Simulation summary

Task: estimate the LDA result for cubic HgAlSc₂ (Fm3̄m) (at the lattice parameters of Sc₂AlIn) (remark: without LO-TO splitting).
Answer: highest zone-center phonon frequency 260 cm-1

Q: What does PET-OMat-S+D3(BJ) (machine-learned potential) give for tetragonal CaCu₂GeTe₄ (I4̄2m) (ε_biax = -1.6% in the (100) plane) (remark: without LO-TO splitting)?
A: The highest zone-center phonon frequency is 236 cm-1.

Q: What does HSE06 give for hexagonal GaYCO (P6₃mc) (remark: without LO-TO splitting)?
A: The highest zone-center phonon frequency is 669 cm-1.

Task: estimate the PBEsol result for TiNbSnC (P-3m1) (remark: without LO-TO splitting).
Answer: highest zone-center phonon frequency 659 cm-1

Task: estimate the HSE06+D3(BJ) result for trigonal Zr₂Hf₃S₆Se₄ (P3m1) (at 0.5 gigapascals) (remark: without LO-TO splitting).
Answer: highest zone-center phonon frequency 364 cm-1

Q: What does r2SCAN give for tetragonal InK₃Br₄ (I4/mmm) (remark: without LO-TO splitting)?
A: The highest zone-center phonon frequency is 123 cm-1.

Task: estimate the r2SCAN result for tetragonal Pb₄GeS₃Se₂ (I4mm) (remark: without LO-TO splitting).
Answer: highest zone-center phonon frequency 270 cm-1

Q: What does PBEsol give for tetragonal Fe₈B₃C (P422) (remark: without LO-TO splitting)?
A: The highest zone-center phonon frequency is 586 cm-1.

Task: estimate the PBEsol result for orthorhombic TiTa₂N₃ (Amm2) (remark: without LO-TO splitting).
Answer: highest zone-center phonon frequency 591 cm-1

Task: estimate the r2SCAN result for tetragonal PbSn₂Si₅ (P4̄2m) (-0.75% axial strain in the [001] direction) (remark: without LO-TO splitting).
Answer: highest zone-center phonon frequency 426 cm-1

Task: estimate the PBEsol result for BaAlGaB2O7 (R3) (remark: without LO-TO splitting).
Answer: highest zone-center phonon frequency 1280 cm-1

Task: estimate the r2SCAN result for monoclinic Al₂GaInN₃As (Cm) (remark: without LO-TO splitting).
Answer: highest zone-center phonon frequency 636 cm-1

Q: What does r²SCAN+D3(BJ) give for Al2ZrN2 (R-3m) (remark: without LO-TO splitting)?
A: The highest zone-center phonon frequency is 568 cm-1.

Q: What does r2SCAN give for tetragonal ScCuSe₂ (I4̄2d) (remark: without LO-TO splitting)?
A: The highest zone-center phonon frequency is 285 cm-1.

Task: estimate the rigid-ion Morse (force field) result for orthorhombic SnSi₂O₆ (Ima2) (remark: without LO-TO splitting).
Answer: highest zone-center phonon frequency 1046 cm-1

Q: What does MACE-MPA-0 (machine-learned potential) give for tetragonal Hg₂Cd₂MgSe₅ (I4̄m2) (uniaxially strained by -3.6% along [110], zero transverse strain) (remark: without LO-TO splitting)?
A: The highest zone-center phonon frequency is 283 cm-1.